Simulation summary

Compound; System; Theory; Remark; Result
c-Si (Fd-3m) at a substitutional S doping level of 7.7×10²⁰ cm⁻³ (atomic fraction 1.56%); periodic array of neutral dopants, at the undoped r2SCAN lattice, no spin-orbit coupling; r2SCAN; "not checked against measurements; its carriers are neither clearly free nor bound; the conduction band edge is ill-defined"; "shift on doping of the lowest level into which the conduction band edge splits -0.227 eV; spectral weight of the lowest level into which the conduction band edge splits 57 %; shift on doping of the second-lowest level into which the conduction band edge splits 0.028 eV; spectral weight of the second-lowest level into which the conduction band edge splits 18 %; shift on doping of the third-lowest level into which the conduction band edge splits 0.292 eV; spectral weight of the third-lowest level into which the conduction band edge splits 22 %"
thallium-doped R3m InGaZnO₄ with a dopant concentration of 1.4×10²¹ cm⁻³ (11.1% of the zinc sites); crystal with Ga and Zn in separate layers, periodic array of neutral dopants, at the undoped r2SCAN lattice, no spin-orbit coupling; r2SCAN; not checked against measurements; "shift on doping of the lowest level into which the conduction band edge splits -0.296 eV; spectral weight of the lowest level into which the conduction band edge splits 90 %; shift on doping of the second-lowest level into which the conduction band edge splits 1.626 eV; spectral weight of the second-lowest level into which the conduction band edge splits 9 %"
V-doped Si₃Ge (P-4m2, 6.25% of Ge sites substituted, 7.5×10²⁰ cm⁻³); ordered alloy, periodic array of neutral dopants, at the undoped r2SCAN lattice, no spin-orbit coupling; LAK on r²SCAN geometries; "not checked against measurements; the conduction band edge is ill-defined"; "shift on doping of the lowest level into which the conduction band edge splits (minority spin) -0.276 eV; spectral weight of the lowest level into which the conduction band edge splits (minority spin) 30 %; shift on doping of the second-lowest level into which the conduction band edge splits (minority spin) 0.230 eV; spectral weight of the second-lowest level into which the conduction band edge splits (minority spin) 58 %"
Bi-substituted ZnO (P63mc, Zn-site dopant fraction 6.25%, dopant concentration 2.6×10²¹ cm⁻³); periodic array of neutral dopants, at the undoped r2SCAN lattice, no spin-orbit coupling; r2SCAN; not checked against measurements; "shift on doping of the lowest level into which the conduction band edge splits -1.848 eV; spectral weight of the lowest level into which the conduction band edge splits 29 %; shift on doping of the second-lowest level into which the conduction band edge splits 0.650 eV; spectral weight of the second-lowest level into which the conduction band edge splits 59 %"
Ge-substituted ZnO (P63mc, Zn-site dopant fraction 6.25%, dopant concentration 2.6×10²¹ cm⁻³); periodic array of neutral dopants, at the undoped r2SCAN lattice, site symmetry m, no spin-orbit coupling; TASK on r²SCAN geometries; "not checked against measurements; the conduction band edge is ill-defined"; "shift on doping of the lowest level into which the conduction band edge splits -1.678 eV; spectral weight of the lowest level into which the conduction band edge splits 20 %; shift on doping of the second-lowest level into which the conduction band edge splits 0.770 eV; spectral weight of the second-lowest level into which the conduction band edge splits 66 %"
2H-WS₂:Te (P63/mmc, [Te] = 7.7×10²⁰ cm⁻³, 2.08% of S sites); bulk layered crystal, periodic array of neutral dopants, at the undoped r2SCAN+rVV10 lattice, no spin-orbit coupling; HSE06 on r²SCAN+rVV10 geometries; not checked against measurements; "shift on doping of the lowest level into which the conduction band edge splits -0.053 eV; spectral weight of the lowest level into which the conduction band edge splits 74 %; shift on doping of the second-lowest level into which the conduction band edge splits 0.030 eV; spectral weight of the second-lowest level into which the conduction band edge splits 24 %"
heavily zinc-doped germanium (Fd-3m, 3.12% of sites substituted, 1.4×10²¹ cm⁻³); periodic array of neutral dopants, at the undoped r2SCAN lattice, no spin-orbit coupling, conduction band edge taken at L; TASK on r²SCAN geometries; not checked against measurements; "shift on doping of the lowest level into which the conduction band edge splits 0.121 eV; spectral weight of the lowest level into which the conduction band edge splits 73 %; shift on doping of the second-lowest level into which the conduction band edge splits 0.473 eV; spectral weight of the second-lowest level into which the conduction band edge splits 19 %"
Pb-substituted GaN (P63mc, Ga-site dopant fraction 2.78%, dopant concentration 1.2×10²¹ cm⁻³); periodic array of neutral dopants, at the undoped r2SCAN lattice, no spin-orbit coupling; LAK on r²SCAN geometries; "not checked against measurements; the conduction band edge is ill-defined"; "shift on doping of the lowest level into which the conduction band edge splits (majority spin) -0.969 eV; spectral weight of the lowest level into which the conduction band edge splits (majority spin) 43 %; shift on doping of the second-lowest level into which the conduction band edge splits (majority spin) 0.442 eV; spectral weight of the second-lowest level into which the conduction band edge splits (majority spin) 56 %"
HfS₂ (P-3m1) with 2.08% Br substitution for S (6.2×10²⁰ cm⁻³); bulk layered crystal, periodic array of neutral dopants, at the undoped r2SCAN+rVV10 lattice, no spin-orbit coupling; r²SCAN on r²SCAN+rVV10 geometries; not checked against measurements; "shift on doping of the lowest level into which the conduction band edge splits -0.066 eV; spectral weight of the lowest level into which the conduction band edge splits 28 %; shift on doping of the second-lowest level into which the conduction band edge splits -0.009 eV; spectral weight of the second-lowest level into which the conduction band edge splits 63 %; shift on doping of the third-lowest level into which the conduction band edge splits 0.136 eV; spectral weight of the third-lowest level into which the conduction band edge splits 8 %"
tellurium-doped R3m InGaZnO₄ with a dopant concentration of 1.4×10²¹ cm⁻³ (11.1% of the indium sites); crystal with Ga and Zn in separate layers, periodic array of neutral dopants, at the undoped r2SCAN lattice, site symmetry m, no spin-orbit coupling; TASK on r²SCAN geometries; "not checked against measurements; another form is close in energy, and other methods may prefer it"; "shift on doping of the lowest level into which the conduction band edge splits -2.145 eV; spectral weight of the lowest level into which the conduction band edge splits 16 %; shift on doping of the second-lowest level into which the conduction band edge splits 0.193 eV; spectral weight of the second-lowest level into which the conduction band edge splits 80 %"